Simulation summary

GGA-PBE gives ordered Cd$_{0.5}$Hg$_{0.5}$ZrS$_{3}$ in R32 a V/N of 22.9 A^3/atom.
GGA-PBE predicts that niobium molybdenum sulfide (NbMoS$_{3}$) in P2$_{1}$/m has a V/N of 17.3 A^3/atom.
PET-MAD-S 1.6 (machine-learned potential) predicts that ordered Ga$_{0.6}$Al$_{0.4}$P in R3m has a V/N of 20.3 A^3/atom.
GGA-PBEsol predicts that tin germanide (SnGe$_{5}$) in Imm2 has a V/N of 24.7 A^3/atom.